{"formula": "C1 Si8 Sn1", "sg": "Cm, no. 8", "case": "(010) face, thickness t = 5.6 Å", "xc": "PET-MAD-S 1.6 (machine-learned potential)", "surface energy per unit area [J/m2]": 1.28}
{"formula": "omega-phase Ti", "case": "(10-11) face, thickness t = 15.9 Å", "observed": "Ti (phase not stated): mean surface energy 1.69 J/m² (solid-vapor, at the melting point)", "xc": "HSE06", "remark": "doubtful: it includes the strain energy of another functional's geometry", "surface energy per unit area [J/m2]": 2.29}
{"formula": "ReTe2", "sg": "Pa-3", "case": "(001) surface, 13.1 Å film", "xc": "vdW-DF2", "remark": "doubtful: it includes the strain energy of another functional's geometry", "surface energy per unit area [J/m2]": 0.64}
{"formula": "Hf2 N4 Nb1 Ti1", "sg": "I-4m2, no. 119", "case": "(100) face, thickness t = 4.4 Å", "xc": "MACE-MPA-0 (machine-learned potential)", "surface energy per unit area [J/m2]": 1.35}
{"formula": "Al1 Fe2", "sg": "I41/amd, no. 141", "case": "(110) face, thickness t = 3.8 Å", "xc": "MACE-MPA-0 (machine-learned potential)", "surface energy per unit area [J/m2]": 2.06}
{"formula": "Al3 Ge2 Sc2", "sg": "C2/m, no. 12", "case": "(100) face, thickness t = 4.8 Å", "xc": "HSE06", "remark": "doubtful: it includes the strain energy of another functional's geometry", "surface energy per unit area [J/m2]": 1.24}
{"formula": "Pd2 Si2 Zr1", "sg": "Cmc21, no. 36", "case": "(010) face, thickness t = 16.8 Å", "xc": "r2SCAN+D3(BJ)-ATM+SOC", "remark": "doubtful: it includes the strain energy of another functional's geometry", "surface energy per unit area [J/m2]": 2.18}
{"formula": "Mo3 Nb1 W2", "sg": "Cmmm, no. 65", "case": "(100) face, thickness t = 9.0 Å", "xc": "r2SCAN", "surface energy per unit area [J/m2]": 3.07}
{"formula": "As1 Ba1 F1 Mg1", "sg": "P4/nmm, no. 129", "case": "(100) face, thickness t = 13.1 Å", "xc": "PBEsol", "surface energy per unit area [J/m2]": 0.79}
{"formula": "C5 Ta3 W2", "sg": "Immm, no. 71", "case": "(010) face, thickness t = 8.8 Å", "xc": "HSE06", "remark": "doubtful: it includes the strain energy of another functional's geometry", "surface energy per unit area [J/m2]": 1.37}
{"formula": "Al1 Mo2 Ti1", "sg": "F-43m, no. 216", "case": "(110) face, thickness t = 4.4 Å", "xc": "HSE06", "remark": "doubtful: it includes the strain energy of another functional's geometry", "surface energy per unit area [J/m2]": 2.31}
{"formula": "HfCrRuAl", "sg": "F-43m", "case": "(110) surface, 11.0 Å film", "xc": "r2SCAN+SOC", "remark": "doubtful: it includes the strain energy of another functional's geometry", "surface energy per unit area [J/m2]": 2.43}